formula, space group, case, method, result
CaY4Pt5, -, "(101)-oriented film, slab thickness ca. 10 Å, Miller indices {510} in the underlying cubic lattice, Pd substitution at the outermost Pt positions", GGA-PBEsol, density of electronic states g(E) within roughly 0.2 eV on either side of the Fermi level 0.585 states/eV per atom
LaNiO3, #15, "(010) surface, 10.9 Å thick film", r²SCAN, density of electronic states g(E) within roughly 0.2 eV on either side of the Fermi level 0.136 states/eV per atom; DOS spin polarization near E_F 88.84 %; maximum local spin moment 1.006 μ_B